DFT results

When AlTaTiN in P-6m2 is calculated with r²SCAN+SOC, the N(E) within ~0.2 eV of E_F is 0.388 states/eV per atom. We ran HSE06 on the (001) surface of Pd8InGa2 in Immm (18.2 Å film) and found that its N(E) within ~0.2 eV of E_F is 0.274 states/eV per atom. When Cu2La2Mg(101) in P4/mbm (5.2 Å thick film) is calculated with PBEsol, the N(E) within ~0.2 eV of E_F is 1.139 states/eV per atom. When Mo3Nb2Ti in Cmm2 is calculated with HSE03, the N(E) within ~0.2 eV of E_F is 0.854 states/eV per atom. When the (10-10) surface of YZn2Ga in P63/mmc (3.7 Å film) is calculated with r²SCAN+D3(BJ)-ATM, the N(E) within ~0.2 eV of E_F is 0.860 states/eV per atom. We ran HSE06 on Sc5AsSe4(100) in Immm (7.6 Å thick film) and found that its N(E) within ~0.2 eV of E_F is 0.455 states/eV per atom. We ran WC on Al6Co5Fe(010) in Cmmm (6.0 Å thick film) and found that its N(E) within ~0.2 eV of E_F is 1.002 states/eV per atom, its electron spin polarization in an energy window around E_F is -47.43 % and its largest local magnetic moment (spin contribution) is 1.801 Bohr magnetons. When the (10-10) surface of CoNiAs in P-62m (15.6 Å film) is calculated with SG4, the N(E) within ~0.2 eV of E_F is 0.871 states/eV per atom. When PdMoV2(110) in P4/mmm (4.3 Å thick film) is calculated with r2SCAN, the N(E) within ~0.2 eV of E_F is 1.070 states/eV per atom. We ran optPBE-vdW on Al2FeMn in Fm-3m and found that its N(E) within ~0.2 eV of E_F is 1.190 states/eV per atom, its average band velocity magnitude at E_F is 2.061 10⁵ m/s, its electron spin polarization in an energy window around E_F is -82.67 % and its largest local magnetic moment (spin contribution) is 2.212 Bohr magnetons. When MoWLa2C3(010) in Cm (6.8 Å thick film) is calculated with HSE06, the N(E) within ~0.2 eV of E_F is 0.450 states/eV per atom. When Cu7Au3(100) in C2/m (19.9 Å thick film) is calculated with r²SCAN+SOC, the N(E) within ~0.2 eV of E_F is 0.258 states/eV per atom.